Simulation summary

formula, symmetry, case, method, remark, defect formation energy [eV]
InGa2AlO6, "R3, rhombohedral", "neutral Al-site vacancy, 40-atom cell, from the pure elements", r2SCAN, -, 13.47
In4Al2As5Sb, "Cm, monoclinic", "neutral As-site vacancy (site 4 of 5), 36-atom cell, from the pure elements", revPBE, doubtful: it includes the strain energy of another functional's geometry, 2.13
tetragonal Zr2Fe, -, "neutral interstitial H, 24-atom cell, Zr-rich", r2SCAN, -, -0.38
Zn3SSe2, P63mc, "neutral Zn vacancy (next to 4 Se), 36-atom cell, from the pure elements", PBE, -, 3.21
WMoSe3Te, "P3m1, trigonal", "neutral interstitial Li, 24-atom cell, from the pure elements", SCAN, doubtful: it includes the strain energy of another functional's geometry, 0.00
MgCd4STe4, "Cm, monoclinic", "neutral Cd-site vacancy (site 1 of 4), 30-atom cell, from the pure elements", PBE+D3(BJ), doubtful: it includes the strain energy of another functional's geometry, 2.98
GaB2As3, "P3m1, trigonal", "neutral interstitial Cu, 24-atom cell, from the pure elements", PET-OMat-S (machine-learned potential), -, 2.39
W2SSe2Te, "P3m1, trigonal", "neutral Te-site vacancy, 24-atom cell, from the pure elements", rev-vdW-DF2, -, 1.75
WSSe, "Cm, monoclinic", "neutral W-site vacancy (next to 1 S and 5 Se), 24-atom cell, from the pure elements", vdW-DF2, doubtful: it includes the strain energy of another functional's geometry, 3.12
ZrTi3O8, Pm, "neutral Zr interstitial, 24-atom cell, from the pure elements", PW91, doubtful: it includes the strain energy of another functional's geometry, 0.76
Ge2SbAlTe5, "P3m1, trigonal", "neutral interstitial Li, 36-atom cell, from the pure elements", rVV10, -, -0.86
Sn2SeTe, "R-3m, rhombohedral", "neutral Se-site vacancy, 28-atom cell, from the pure elements", PET-OMat-S (machine-learned potential), -, 1.92
FeSi-type ruthenium monosilicide, -, "neutral Ru antisite on the Si site, 32-atom cell, Si-rich", PBEsol, -, 4.53
Al2NP, "P3m1, trigonal", "neutral P-site vacancy, 36-atom cell, from the pure elements", MACE-MPA-0 (machine-learned potential), -, 1.74
InAlSb2, P-4m2, "neutral Sb vacancy, under +1% of biaxial strain in the (001) plane, 32-atom cell, from the pure elements", PET-OMat-S (machine-learned potential), -, 2.38
In2SeS, "P-6m2, hexagonal", "neutral In-site vacancy (next to 1 In and 3 S), 32-atom cell, from the pure elements", PBE+D3(BJ), -, 2.92
WMo2S3Se3, "Cm, monoclinic", "neutral S-site vacancy (site 1 of 3), 27-atom cell, from the pure elements", r2SCAN+rVV10, doubtful: it includes the strain energy of another functional's geometry, 3.37
WMo2C3, "P-6m2, hexagonal", "neutral W-site vacancy, 24-atom cell, from the pure elements", LDA, doubtful: it includes the strain energy of another functional's geometry, 6.69
CdZnTe2, "P3m1, trigonal", "neutral Te-site vacancy (next to 1 Cd and 3 Zn), 36-atom cell, from the pure elements", r2SCAN, -, 3.21
InGaN2, R3m, "neutral N vacancy (next to 1 Ga and 3 In), 28-atom cell, from the pure elements", MACE-MPA-0+D3(BJ) (machine-learned potential), -, 1.04
MoNbSe4, P-6m2, "neutral Mo-on-Se antisite (next to 3 Mo), 24-atom cell, from the pure elements", PET-OMat-S (machine-learned potential), doubtful: it includes the strain energy of another functional's geometry, 4.22
Te5Se7, "P1, triclinic", "neutral Se-site vacancy (site 5 of 7), 36-atom cell, Se-rich", PBE, doubtful: it includes the strain energy of another functional's geometry, 0.67
niobium disulphide (NbS2), "P6_3/mmc, hexagonal", "neutral interstitial N, 24-atom cell, Nb-rich", PBE+D3(BJ), -, 1.30
MgZnO2, "R3m, rhombohedral", "neutral O-site vacancy (next to 1 Mg and 3 Zn), 28-atom cell, from the pure elements", MACE-MPA-0 (machine-learned potential), -, 4.80